When the etch step (*O)2SiF2 + HF(g) + H2O(g) → (*O)SiF3 + *OH + H2O(g) (HF breaking the Si-O back bond, with H2O as the proton's relay) on α-quartz SiO2(0001) with 9.7 geminal silanols per nm² (1.44 nm² cell) is calculated with RPBE//r2SCAN+rVV10 (remark: r2SCAN+rVV10 missed its lab check on barriers; a better way to the gas may need less; a higher saddle may lie on the way; a lower path may exist; the saddle covers only a later part of the step), the overall activation barrier including product desorption (maximum energy increase from any state to a subsequent one) is 1.88 eV.